First-principles data

| Crystal | Case | Functional | Remark | ¹¹⁵In quadrupolar coupling constant C_Q [MHz] |
|---|---|---|---|---|
| amorphous InGaZnO4 of low density (5.24 g/cm³) | In atom (bonded to 5 O; 2.53 Å from the defect) at an O vacancy holding one H (charge -1; as H on metal; the missing O was bonded to 2 In and 1 Ga; nearest metals In at 1.6 Å, In at 2.0 Å, In at 2.9 Å, In at 3.5 Å and Ga at 3.5 Å) | LAK on r2SCAN geometries | such values missed their lab check, which had only other elements; a learned potential made the glass; metals trap two of the electrons, and in HSE06 such forms are almost never as stable as charge +1 | -148 |